We ran HSE on polar orthorhombic (Pca21) Hf0.5Zr0.5O2 with B on 6.25% of the cation sites and compensating vacancies on 1.56% of the O sites (stress-free, one quasi-random Hf15Zr15B2O63 cell) (remark: not checked against measurements; uncertain, as one strain is very soft) and found that its arithmetic mean of the Voigt and Reuss bulk moduli is 187 GPa and its Hill shear modulus, GH is 74 GPa. When the reaction O-H* + MoO2Br2 → O-MoO2Br* + HBr on a-Ta2O5 (4.7 OH/nm²) (1.27 nm² cell) is calculated with ωB97M-V//r2SCAN+rVV10 (remark: not checked against measurements; one patch of a glass that a learned potential made; the product isn't quite the equation's; the slab has a lower form), the ΔEr for forming the adsorbed products from the non-interacting reactants is -1.18 eV and the reaction energy between isolated reactants and isolated products is -0.91 eV. When an O atom (bonded to 1 In and 2 Zn at 1.88 to 2.04 Å) in amorphous indium gallium zinc oxide with an atomic ratio of In:Ga:Zn = 3:1:2 (defect-free, quenched sample 5) is calculated with r2SCAN with semicore states (remark: such values missed their lab check; a learned potential made the glass), the ¹⁷O quadrupole coupling constant (C_Q) is 4.00 MHz. When the gas-phase reaction BiEtCl2 → BiCl2 + Et is calculated with PBE0-D3(BJ) (remark: not checked against measurements), the bond strength as the dissociation enthalpy at T = 298 K is 195.1 kJ mol⁻¹ and the entropy change of the reaction at 298 K and 1 bar is 186 J/(mol K).